Simulation summary

r²SCAN run on cubic CrGa₄ (Im3̄m) finished: magnetic moment per atom = 0.00 Bohr magnetons per atom
GGA-PBE run on FeF2 (Fm-3m) finished: magnetic moment per atom = 0.00 Bohr magnetons per atom; vs lab value: FeF2 (amorphous): saturation moment per atom = 1.3 μB (film, approximate; saturated at high field, below 21 K, magnetization)
r²SCAN run on orthorhombic CsLiZn₂Se₃ (P222₁) finished: magnetic moment per atom = 0.00 Bohr magnetons per atom
r²SCAN+rVV10 run on monoclinic Cs₂LaBr₅ (P2₁/m) finished: magnetic moment per atom = 0.00 Bohr magnetons per atom
r²SCAN+rVV10 run on KNa5Bi2 (P4/mmm) finished: magnetic moment per atom = 0.00 Bohr magnetons per atom
GGA-PBE run on orthorhombic SrPdBi (Pnma) finished: magnetic moment per atom = 0.00 Bohr magnetons per atom
r²SCAN run on PdF4 (R3) finished: magnetic moment per atom = 0.00 Bohr magnetons per atom
r²SCAN run on tetragonal magnesium sulfide (MgS) (P4₂/mnm) finished: magnetic moment per atom = 0.00 Bohr magnetons per atom
r²SCAN run on tetragonal PbBiO₄ (P4/mmm) finished: magnetic moment per atom = 0.00 Bohr magnetons per atom
HSE run on LaLuN2 (R-3m) finished: magnetic moment per atom = 0.00 Bohr magnetons per atom
r²SCAN run on cubic Sc₃GeC (Pm3̄m) finished: magnetic moment per atom = 0.00 Bohr magnetons per atom
r²SCAN+rVV10 run on rhombohedral CaBe₄SiAs₂ (R3̄m) finished: magnetic moment per atom = 0.00 Bohr magnetons per atom
GGA-PBE run on tetragonal EuP₂N₄ (I4̄) finished: magnetic moment per atom = 1.00 Bohr magnetons per atom
LDA run on baddeleyite-type TiO2 (P21/c) finished: magnetic moment per atom = 0.00 Bohr magnetons per atom
r²SCAN+U run on tetragonal CaLaMnO₄ (I4mm) (remark: the magnetic order is undecided) finished: magnetic moment per atom = 0.57 Bohr magnetons per atom
r²SCAN run on rhombohedral K₃Al₂F₉ (R3m) finished: magnetic moment per atom = 0.00 Bohr magnetons per atom